DFT results

Ir2SnPb3 (Pn-3m), +4.5% shear strain between [001] and [110]; DFT (r2SCAN) (remark: doubtful: the k-mesh, or the interpolation on it, may be too coarse; without LO-TO splitting); top optical phonon: 141 cm⁻¹